Compound & Symmetry & System & Theory & Remark & Result \\
\hline
V-Cr compound VCr₇ & I4/mmm, tetragonal & at a pressure of 6 GPa & HSE06 & - & calculated energy band gap 0.00 eV \\
Cu2ZnGeTe3Se & Amm2 & Cm order with 42% unlike pairs & r2SCAN & - & formation enthalpy -0.27 eV atom⁻¹ \\
TiRu₃CN₃ & P3m1, trigonal & - & r2SCAN & - & volume 10.3 Å^3/atom \\
Hf3Zr3N2 & R32 & at 3 GPa & N12 & - & volume 16.8 Å^3/atom \\
AgIn₃N₂Se₂ & P4̄m2, tetragonal & - & MACE-MPA-0 (machine-learned potential) & - & frequency of the lowest Γ-point optical mode (negative values denote imaginary frequencies) 25.60 cm-1 \\
ScAg2O4 & I41/a & +1.5% uniaxial strain along [001] & r2SCAN & - & volume 11.6 Å^3/atom \\
Ba₇Y₃S₂ (barium yttrium sulfide) & Cmmm, orthorhombic & - & PBEsol & without LO-TO splitting & top zone-centre optical mode 207 cm-1 \\
Zr₂BC & Cmcm, orthorhombic & - & MS1 & - & volume 13.5 Å^3/atom \\